barium iron hafnium oxide (BaFe2HfO6) in R3 was studied in PET-OMat-S+D3(BJ) (machine-learned potential) (remark: without LO-TO splitting), where its highest Γ-point phonon frequency equals 659 cm^-1.
Within DFT (PBE), a sheet of NbSe2 (-0.75% biaxial strain in its plane) is found to have a lowest optical phonon frequency at Γ (imaginary shown as negative) of 125.8 cm^-1.
Within DFT (PBEsol), lead hafnium titanium oxide (Pb2HfTiO6) in I4mm (biaxial ε∥ = -2%, (100) plane) is found to have a calculated energy gap of 2.10 eV.
Within DFT (PBEsol), β-Si3N4 in P63/m (starting from the P63/m structure) is found to have a static dielectric constant κ of 8.2. In experiments on it, the static permittivity is 7.9 (β, ceramic, 298 K).